When PtZn [F-43m] is calculated with r2SCAN+rVV10, the calculated band gap is 0.00 eV. We ran DFT-r2SCAN on Zr2Si2SeS [P4mm] and found that its shear elastic modulus is 76 GPa and its E-modulus is 185 GPa. We ran DFT-r2SCAN on TaCo5 [Pmmn] (remark: the magnetic order is undecided) and found that its net magnetic moment μ is 1.14 μB per atom. When Pd2IrTe3 [Pnma] is calculated with DFT-r2SCAN, the total density of states (TDOS) at E_F is 0.675 per eV per atom. When the (11-20) surface of Sr4PbO6 [R-3c] (slab: large) is calculated with the study of adsorption in HSE06+D4 (starting from r2SCAN's structures), the HSE06-D4 E_ad of H is -0.89 eV. We ran a search for surface states (r2SCAN) on SbO(AsO4) [P212121] (face: (1 1 0)) and found that its calculated part of the energy gap E_g taken up by surface states is 2.82 eV. We ran DFT-r2SCAN on CoRh2 [Immm] and found that its E_form is 0.06 eV per atom. When Na2NbSbO6 [P21/c] is calculated with DFT-r2SCAN, the crystallographic density D_x is 5.13 g/cc, the ΔE vs. competing phases is 11 meV per atom and the cohesive energy is 5.07 eV per atom. We ran DFT-PBEsol on Nb2Ni3Si [P63/mmc] and found that its crystallographic density D_x is 8.51 g/cc, its ΔE vs. competing phases is 34 meV per atom and its total density of states (TDOS) at E_F is 1.59 per eV per atom. We ran the study of adsorption in HSE06+D4 (starting from r2SCAN's structures) on the (102) surface of CuZn2GaS4 [I-42m] (slab: large) and found that its E_ads of CO (HSE06+D4) is -0.68 eV. When yttrium aluminum gallium garnet (Y3Ga3Al2O12) is calculated with DFT-HSE06, the calculated band gap is 5.74 eV. We ran DFT-PBEsol on SrIr2BeB [Fdd2] and found that its crystallographic density D_x is 10.30 g/cc, its ΔE vs. competing phases is 56 meV per atom and its total density of states (TDOS) at E_F is 0.30 per eV per atom.